Task: estimate the r2SCAN+rVV10//rev-vdW-DF2 result for the reaction cyclo[C(C)CCHC(CC)CHCH]* → CCHC(CC)CHCHCC* on Ru(0001) precovered with 9.8 O per nm² (lateral cell area: 1.02 nm²) (remark: not checked against measurements; the layer rearranges into a higher form than its reference, and a lower one may exist; an adsorbed state may be short-lived).
Answer: reaction energy (each species adsorbed separately) 0.37 eV